AuReTaTi (P4/nmm) | r2SCAN | magnetic moment 0.0 Bohr magnetons per atom
BaGa8 (I4/mmm) | r2SCAN | magnetic moment 0.0 Bohr magnetons per atom
Ga2PBr3 (I-42d) | r2SCAN | magnetic moment 0.0 Bohr magnetons per atom
Nb$_3$NiF$_{18}$ (P$\bar{3}$c1) | r2SCAN+rVV10 | magnetic moment 0.0 Bohr magnetons per atom
Si$_3$O$_{11}$P$_2$ (P1) | r2SCAN+rVV10 | magnetic moment 0.0 Bohr magnetons per atom
Zr$_7$ScMg$_8$N$_{16}$ (P$\bar{4}$2m) | r2SCAN | magnetic moment 0.0 Bohr magnetons per atom
Na3Sr24Ca46P47 (P31m) | LAK | magnetic moment 0.0 Bohr magnetons per atom
Ni$_6$GeO$_8$ (Fm$\bar{3}$m) | r2SCAN+U | magnetic moment 0.0 Bohr magnetons per atom
AlGaMo (I4$_1$/amd) | HSE06 | magnetic moment 0.0 Bohr magnetons per atom
GeS (P3m1) | r2SCAN+rVV10 | magnetic moment 0.0 Bohr magnetons per atom
BaLiP (P$\bar{6}$m2) | HSE06 | magnetic moment 0.0 Bohr magnetons per atom
NbTaNa$_2$Te$_4$ (P$\bar{6}$m2) | r2SCAN+rVV10 | magnetic moment 0.0 Bohr magnetons per atom